DFT results

Calculations on RhF<sub>6</sub> on the (111) surface of rhodium precovered with 15.9 zinc atoms per nm² (1.01 nm² surface supercell) with rev-vdW-DF2 (remark: it may split as it lands) yield a nearest-neighbour Rh_ads–Zn_surf distance of 2.57 Å, a nearest-neighbour F_ads–Zn_surf distance of 2.10 Å and a length of the longest Rh-F bond within the adsorbed species of 2.20 Å.